DFT results

When Sr8Te3SeH8 (space group No. 12) is calculated with SCAN (remark: doubtful: it includes the strain energy of another functional's geometry), the mixing enthalpy with respect to I4/mmm Sr2TeH2 and I4/mmm Sr2SeH2 is 6.495 meV/atom.